Computed values

Formula & Space group & Functional & Field gradient Vzz (Ir) [×10²¹ V/m²] & Field gradient's asymmetry (Ir) & Quadrupole coupling size (Ir) [MHz] & Highest NQR line (Ir) [MHz] \\
\hline
Sr3Ir2Ge4 & C2/m & r²SCAN & -23.2 & 0.48 & 458 & 238 \\